Calculated properties

* hydrogen-free a-SiOC containing 9 at.% carbon (Si42C10O64 cell), reaction Si-O + HF → Si-F + H-O of one molecule with one Si-O bond, one typical bond, r = 1.63 Å, θ(Si–O–Si) = 134°, nearest neighbors of attacked Si: 4 O, of leaving O: 2 Si: r2SCAN+rVV10 (remark: this method missed its lab check on reaction energies; the glass is a bond-switching model; the attacked bond doesn't fully break) net reaction energy E_rxn (reference: molecule in vacuum and empty glass matrix, negative values favorable) 0.13 eV
* substitutional H on an O site in amorphous indium zinc oxide (In/Zn = 2/1), mean value over the sites: r2SCAN (remark: a learned potential made the glass; not checked against measurements; in r2SCAN it would probably ionise first at some sites) lowest single-hop barrier from metal-bound H to hydroxyl, charge state +1 1.16 eV, minimum single-hop migration barrier of H among metal sites, q = +1 1.19 eV
* 2H-WS2 [P63/mmc], interstitial H, 2H polytype, at the measured lattice, charge -1: r2SCAN average partial charge from Bader analysis of 2 sulfur atoms 4.5 Å away from the defect center -0.70 e, average partial charge from Bader analysis of 2 sulfur atoms 5.4 Å away from the defect center -0.70 e
* third intermediate in the aqueous cleavage of the Si-N bond of Si(NH2)F2-N(SiH3)2 (a cluster model of silicon nitride) by F⁻, 3 further explicit waters, etchant at 1 mol/L, associative path; at this point: adduct: ωB97M-V/SMD//B3LYP-D4 Si(central)–N(leaving) Wiberg index 0.42, IAO net charge q(Si) of the central atom 1.90 e, IAO charge on the leaving N -1.14 e, Wiberg bond index of the newly formed Si–O bond 0.60
* Hf(NMe2)4 adsorbed on diamond(100)-(2×1), with one H on each dimer atom, intact molecule, surface coverage 0.99 nm^-2: r2SCAN+rVV10 adsorbate net charge from Bader analysis -0.01 e, vacuum energy level shift on adsorption 0.00 eV
* amorphous gallium zinc oxide with an atomic Ga:Zn ratio of 2:1, Ga atom (bonded to 4 O at 1.81 to 1.91 Å) (the lower in coupling of 2 such), no defects, quench #2: HSE06 on r2SCAN geometries (remark: such values missed their lab check; a learned potential made the glass) NQCC C_Q for Ga-71 -19.2 MHz
* gas-phase reaction [Sc(OMe)3]2 → 2 Sc(OMe)3: CCSD(T)//PBE0-D3(BJ) (remark: not checked against measurements) dissociation enthalpy at 298 K 280.7 kJ mol⁻¹
* wurtzite AlN [P63mc], B on Al's site next to B on Al's site, in its lowest form at each charge: r2SCAN (remark: not checked against measurements) relaxation volume in charge state +1 with the Fermi level at the valence band maximum -14.4 Å^3, relaxation volume in charge state +1 with the Fermi level at the conduction band minimum -7.7 Å^3, rate of change of the formation energy with equibiaxial tensile strain in (001), charge +1, Fermi level at the top of the valence band 348 meV/%, strain derivative of the defect formation energy for uniaxial stress along [100] (tensile strain positive), charge state +1, EF at the VBM, minimum over defect orientations 72 meV/%, maximum strain derivative of the defect formation energy over orientations, uniaxial tension along [100], charge state +1, Fermi level at the VBM 189 meV/%
* Ga-substituted Pbca Hf0.5Zr0.5O2 (antipolar orthorhombic), Ga/(all cations) = 6.25%, compensating O vacancy site fraction = 1.56%, lattice-matched to the polar phase's (001) plane under +2% biaxial strain, own minimum-energy orientation, cation disorder from a single Hf15Zr15Ga2O63 SQS: r2SCAN+rVV10 (remark: not checked against measurements) pseudocubic lattice parameter, shortest axis 4.925 Å, intermediate pseudocubic lattice parameter 5.127 Å, largest pseudocubic lattice parameter 5.348 Å
* C segregated at the Σ5 (310)[001] symmetric tilt grain boundary in bcc Mo, Γ = 1/0.78 atoms/nm²: PBEsol (remark: the same calculation in r2SCAN missed its lab check) ΔE_seg for the lowest-energy segregation site, bulk Mo interstitial reference (negative = attractive) -2.36 eV
* the gas-phase reaction AlH3(NMe3) → AlH2(NMe3) + H: CCSD(T)//PBE0-D3(BJ) (remark: not checked against measurements) bond dissociation enthalpy, ΔH_298 370.2 kJ mol⁻¹
* Hf0.5Zr0.5O2 in the polar orthorhombic Pca2_1 structure with Al replacing 3.12% and Ga replacing 3.12% of the cations, charge-balanced by vacancies on 1.56% of the O sites, σ = 0, Hf15Zr15AlGaO63 SQS (one configuration), monodomain, direction 1 = longest axis, direction 3 = +P defined from the fluorite structure: r2SCAN+rVV10 clamped-ion piezoelectric stress constant e33 0.57 C m⁻², internal-strain contribution to the piezoelectric constant e33 -2.00 C m⁻², frozen-ion elastic constant C33 445 GPa
* inward diffusion of C at the Ru(10-10) surface, 1.4 C atoms/nm², from its most stable site up to 2.15 Å deep to that 2.15 to 4.3 Å deep: rev-vdW-DF2 overall electronic energy barrier (w/o ZPVE) 2.14 eV, change in the energy barrier on including zero-point energy 0 eV, pre-exponential factor k0 of the rate coefficient at 300 °C 5.5e+12 s⁻¹
* amorphous HfO2 film surface with an areal OH density of 6.7/nm², reaction O-H* + Hf(NMe2)4 → O-Hf(NMe2)3* + HNMe2 (Hf(NMe2)4 = tetrakis(dimethylamido)hafnium) at a full inhibitor layer of pivalic acid (bound by tBuCOOH + OH* → C5H9O2* + H2O; 3.3 per nm²), A = 1.19 nm² per cell: optB88-vdW//r2SCAN+rVV10 (remark: not checked against measurements; a surface atom is drawn up, over an unknown barrier; one patch of a glass that a learned potential made) ΔE, separated reactants → adsorbed products 0.56 eV, net reaction energy with reactants and products at infinite separation 0.76 eV
* gaseous InMe2(NCO), name: (isocyanato)dimethylindium: binary-encounter-Bethe (BEB) theory on Hartree-Fock orbitals with an ωB97M-V threshold (remark: not checked against measurements) k_ion (Maxwellian electrons, kBT = 2 eV) 2.5e-16 m³/s, k_ion (Maxwellian electrons, kBT = 3 eV) 2.1e-15 m³/s, k_ion (Maxwellian electrons, kBT = 5 eV) 1.5e-14 m³/s, k_ion (Maxwellian electrons, kBT = 10 eV) 8.4e-14 m³/s
* gas-phase dissociative electron attachment e⁻ + InMe3(NH3) → InMe2(NH3) + CH3⁻: PBE0-D3(BJ)//ωB97X-D3(BJ) (remark: not checked against measurements) thermodynamic threshold energy at 0 K 2.79 eV